First-principles data

## amorphous phase of In-Ga-Zn-O with 1:2:1 cation stoichiometry, Zn atom (neighbours O at 1.98, 1.99, 2.16, 2.22 and 2.34 Å; nearest metal Ga at 3.22 Å; 2.44 Å from the defect) at interstitial H (charge +1; as a hydroxyl; nearest metals Ga at 2.4 Å, Ga at 2.4 Å, Zn at 2.4 Å, Ga at 2.7 Å and Zn at 2.9 Å)
r2SCAN ΔSCF results
remark: not checked against measurements; a learned potential made the glass; without the cell's charged background, about 0.2 eV higher per unit of positive charge
zinc 2p core-level binding energy minus its mean value in the film without defects: 0.37 eV

## the gas-phase silylation Ir(acac)(cod) + Si2H6 → Ir(SiH3)(cod) + SiH3OC(CH3)(CHC(CH3)(O)), acac: acetylacetonate, cod: 1,5-cyclooctadiene
PW6B95-D3(BJ)//ωB97X-D3(BJ) results
remark: not checked against measurements; a far lower saddle may exist
singlet TS enthalpy at 298 K with respect to the isolated reactants (step 2 of 2): 22.3 kJ/mol